Calculated properties

the gas-phase dissociative ionization e⁻ + TaF5(thf) → TaF5 + THF⁺ + 2 e⁻, thf: tetrahydrofuran; PBE0-D3(BJ)//ωB97X-D3(BJ) (remark: not checked against measurements); reaction threshold energy from thermochemistry at 0 K: 10.26 eV
gas-phase electron-impact dissociative ionization ReCl + e⁻ → Re⁺ + Cl + 2e⁻; r2SCAN-D4//ωB97X-D3(BJ) (remark: not checked against measurements; includes a large, rough spin-orbit shift; a ground state's spin is unsure); reaction threshold energy from thermochemistry at 0 K: 11.00 eV
gas-phase dissociative electron attachment e⁻ + AsH(NMe2) → AsH + NMe2⁻; PBE0-D3(BJ)//ωB97X-D3(BJ) (remark: not checked against measurements); reaction threshold energy from thermochemistry at 0 K: 1.92 eV
fragmentation of an isolated Mo(CO)5(PF3) molecule into Mo(CO)5⁻ and PF3 upon electron attachment; PBE0-D3(BJ)//ωB97X-D3(BJ) (remark: not checked against measurements); reaction threshold energy from thermochemistry at 0 K: -0.35 eV
gas-phase ion-pair formation e⁻ + PtMe(cod) → Pt(cod)⁺ + CH3⁻ + e⁻, cod: 1,5-cyclooctadiene; PBE0-D3(BJ)//ωB97X-D3(BJ) (remark: not checked against measurements); reaction threshold energy from thermochemistry at 0 K: 8.62 eV
S⁻ formation via the gas-phase ion-pair process BaS + e → S⁻ + Ba⁺ + e; B2GP-PLYP-D3(BJ)//ωB97X-D3(BJ) (remark: not checked against measurements); reaction threshold energy from thermochemistry at 0 K: 7.55 eV
gas-phase dissociative electron attachment e⁻ + HfCl(NMe2)3 → Hf(NMe2)3 + Cl⁻; r2SCAN-D4//ωB97X-D3(BJ) (remark: not checked against measurements); reaction threshold energy from thermochemistry at 0 K: 2.07 eV
dissociative electron ionisation of isolated SnF<sub>4</sub>(OH<sub>2</sub>) (products: SnF<sub>4</sub>, H<sub>2</sub>O⁺, 2 e⁻); PBE0-D3(BJ)//ωB97X-D3(BJ) (remark: not checked against measurements); reaction threshold energy from thermochemistry at 0 K: 13.08 eV
the gas-phase ion-pair formation e⁻ + CrCp → Cr⁺ + Cp⁻ + e⁻; r2SCAN-D4//ωB97X-D3(BJ) (remark: not checked against measurements); reaction threshold energy from thermochemistry at 0 K: 7.90 eV
gas-phase ion-pair formation e⁻ + MoCpH(CO) → MoCpH⁻ + CO⁺ + e⁻; ωB97M-V//ωB97X-D3(BJ) (remark: not checked against measurements); reaction threshold energy from thermochemistry at 0 K: 15.05 eV
the gas-phase dissociative ionization e⁻ + GeMe2Et → GeMe2 + C2H5⁺ + 2 e⁻; r2SCAN-D4//ωB97X-D3(BJ) (remark: not checked against measurements; a structure keeps a stray imaginary mode); reaction threshold energy from thermochemistry at 0 K: 10.16 eV
the gas-phase dissociative electron attachment e⁻ + [GaBr3]2 → GaBr3⁻ + GaBr3; r2SCAN-D4//ωB97X-D3(BJ) (remark: not checked against measurements); reaction threshold energy from thermochemistry at 0 K: -1.21 eV
gas-phase ion-pair formation e⁻ + AlH2(tBu) → AlH(tBu)⁺ + H⁻ + e⁻; r2SCAN-D4//ωB97X-D3(BJ) (remark: not checked against measurements); reaction threshold energy from thermochemistry at 0 K: 9.24 eV
gas-phase dissociative ionization e⁻ + TiCl3(OiPr) → TiCl2(OiPr) + Cl⁺ + 2 e⁻; B2GP-PLYP-D3(BJ)//ωB97X-D3(BJ) (remark: not checked against measurements); reaction threshold energy from thermochemistry at 0 K: 17.06 eV
gas-phase dissociative electron attachment e⁻ + GeCl2(OiPr) → GeCl2 + OiPr⁻; PBE0-D3(BJ)//ωB97X-D3(BJ) (remark: not checked against measurements); reaction threshold energy from thermochemistry at 0 K: 0.11 eV
gas-phase dissociative ionization e⁻ + 4-CF3C6H4NH2 → C7H5F3N (SMILES [NH]c1ccc(C(F)(F)F)cc1) + H⁺ + 2 e⁻, parent molecule: 4-(trifluoromethyl)aniline; B2GP-PLYP-D3(BJ)//ωB97X-D3(BJ) (remark: this method's mean absolute error is over its lab check's limit; spin-contaminated); reaction threshold energy from thermochemistry at 0 K: 17.68 eV
gas-phase dissociative ionization e⁻ + P(tBu) → P + tBu⁺ + 2 e⁻; r2SCAN-D4//ωB97X-D3(BJ) (remark: not checked against measurements); reaction threshold energy from thermochemistry at 0 K: 9.04 eV
gas-phase dissociative ionization e⁻ + ZrCl(OMe) → Zr(OMe) + Cl⁺ + 2 e⁻; B2GP-PLYP-D3(BJ)//ωB97X-D3(BJ) (remark: not checked against measurements; a ground state's spin is unsure; spin-contaminated); reaction threshold energy from thermochemistry at 0 K: 18.07 eV
fragmentation of an isolated Mo(CO)2(NO) molecule into Mo(CO)2⁻ and NO upon electron attachment; CCSD(T)//ωB97X-D3(BJ) (remark: not checked against measurements; some of this molecule's thresholds have a large triples correction; spin-contaminated); reaction threshold energy from thermochemistry at 0 K: 1.39 eV
the gas-phase dissociative ionization e⁻ + ReO2H → Re(O)H⁺ + O + 2 e⁻; PBE0-D3(BJ)//ωB97X-D3(BJ) (remark: not checked against measurements; a ground state's spin is unsure); reaction threshold energy from thermochemistry at 0 K: 15.31 eV
the gas-phase dissociative electron attachment e⁻ + OsI4 → OsI3⁻ + I; CCSD(T)//ωB97X-D3(BJ) (remark: not checked against measurements; a large triples correction); reaction threshold energy from thermochemistry at 0 K: -1.13 eV
gas-phase dissociative ionization e⁻ + Me-amd → CH3NCCH3 + NMe⁺ (rearranged) + 2 e⁻, parent molecule: the neutral radical of the N,N'-dimethylacetamidinato ligand; r2SCAN-D4//ωB97X-D3(BJ) (remark: not checked against measurements); reaction threshold energy from thermochemistry at 0 K: 10.97 eV
the gas-phase dissociative ionization e⁻ + CF3OCHF2 → CF3OCHF + F⁺ + 2 e⁻, parent molecule: difluoromethyl trifluoromethyl ether; B2GP-PLYP-D3(BJ)//ωB97X-D3(BJ) (remark: this method's mean absolute error is over its lab check's limit); reaction threshold energy from thermochemistry at 0 K: 22.53 eV
gas-phase dissociative ionization e⁻ + GeMe3(NSi2H6) → GeMe3 + NSi2H6⁺ (rearranged) + 2 e⁻; r2SCAN-D4//ωB97X-D3(BJ) (remark: not checked against measurements); reaction threshold energy from thermochemistry at 0 K: 9.90 eV
gas-phase dissociative ionization e⁻ + ZrMe(OMe) → Zr(OMe) + CH3⁺ + 2 e⁻; CCSD(T)//ωB97X-D3(BJ) (remark: not checked against measurements; a ground state's spin is unsure); reaction threshold energy from thermochemistry at 0 K: 12.42 eV
gas-phase dissociative ionization e⁻ + GaMe(NHtBu) → GaMe⁺ + NHtBu + 2 e⁻; PBE0-D3(BJ)//ωB97X-D3(BJ) (remark: not checked against measurements); reaction threshold energy from thermochemistry at 0 K: 9.58 eV
gas-phase dissociative ionization e⁻ + ScCl2(NHMe) → ScCl2⁺ + NHMe + 2 e⁻; ωB97M-V//ωB97X-D3(BJ) (remark: not checked against measurements); reaction threshold energy from thermochemistry at 0 K: 11.21 eV
gas-phase dissociative ionization e⁻ + i-C3F7CN → (CF3)2CCN⁺ + F + 2 e⁻, parent molecule: heptafluoroisobutyronitrile; B2GP-PLYP-D3(BJ)//ωB97X-D3(BJ) (remark: this method's mean absolute error is over its lab check's limit); reaction threshold energy from thermochemistry at 0 K: 15.04 eV
gas-phase DEA reaction C<sub>2</sub>F<sub>3</sub>I + e⁻ → C<sub>2</sub>F<sub>3</sub>⁻ + I, parent molecule: trifluoroiodoethylene; ωB97M-V//ωB97X-D3(BJ) (remark: not checked against measurements); reaction threshold energy from thermochemistry at 0 K: 0.45 eV
the gas-phase ion-pair formation e⁻ + MnI(CO)2 → Mn(CO)2⁺ + I⁻ + e⁻; ωB97M-V//ωB97X-D3(BJ) (remark: not checked against measurements); reaction threshold energy from thermochemistry at 0 K: 6.47 eV
the gas-phase ion-pair formation e⁻ + GaClI → GaI⁺ + Cl⁻ + e⁻; r2SCAN-D4//ωB97X-D3(BJ) (remark: not checked against measurements); reaction threshold energy from thermochemistry at 0 K: 7.89 eV
the gas-phase dissociative ionization e⁻ + GaMe(AsH3) → GaMe + AsH3⁺ + 2 e⁻; B2GP-PLYP-D3(BJ)//ωB97X-D3(BJ) (remark: not checked against measurements); reaction threshold energy from thermochemistry at 0 K: 9.79 eV